compound; case; functional; remark; distance from the W solute to the nearest O atom [Å]; distance from the W solute to the nearest Rh atom [Å]; Bader charge of the W solute [e]; local magnetic moment of the W solute from Hirshfeld analysis [μ_B]; Voronoi cell volume of the W solute [Å3]
tungsten at the coincidence-lattice interface of rhodium (111) with the oxygen-terminated (0001) face of α-quartz SiO2; minimum-energy site, areal solute density 1/0.81 nm⁻², commensurate 13:4 surface cells, θ = 13.9°, ε(SiO2) = -1.5%, -1.5%; DFT-r2SCAN; an idealized interface, with no sites tried inside the SiO2; 1.99; 2.65; 1.63; 0.00; 12.4